{"compound": "YbPdAs", "space_group": "P6̄2m", "system": "pressurized to 2 GPa", "method": "LAK", "remark": "doubtful: the pseudopotential, basis or grid may have caused an error", "density of states within about 0.2 eV of the Fermi energy [states/eV per atom]": 0.479}
{"compound": "NiIr₂Si₂", "space_group": "P3̄m1", "system": "in the unit cell of RuIr₂Si₂", "method": "optB88-vdW", "density of states within about 0.2 eV of the Fermi energy [states/eV per atom]": 0.585}
{"compound": "beta-MoB₂", "space_group": "R3̄m", "method": "WC", "density of states within about 0.2 eV of the Fermi energy [states/eV per atom]": 0.315}
{"compound": "La3RhSe2", "space_group": "I4/mmm", "method": "GGA-PBEsol", "density of states within about 0.2 eV of the Fermi energy [states/eV per atom]": 0.834, "GH [GPa]": 31.95, "E_VRH [GPa]": 83.50, "elastic stiffness constant C11 [GPa]": 97.50, "elastic stiffness constant C12 [GPa]": 66.55, "elastic stiffness constant C13 [GPa]": 40.52}